Simulation summary

With MACE-MPA-0+D3(BJ) (machine-learned potential), we obtain for tin aluminum hafnium oxide (SnAl₂HfO₆) (space group P4/mmm) a bulk modulus B_0 of 200 GPa. With PET-OMAD-S (machine-learned potential), we obtain for Ga₂NP (space group P3m1) a bulk modulus B_0 of 108 GPa. With SevenNet-l3i5 (machine-learned potential), we obtain for Mn₂PtNi₅ intermetallic (space group P4/mmm) a bulk modulus B_0 of 176 GPa. Calculations on Ga4AlPAs4 (space group R3m) with GFN1-xTB (tight binding) yield a bulk modulus B_0 of 59 GPa.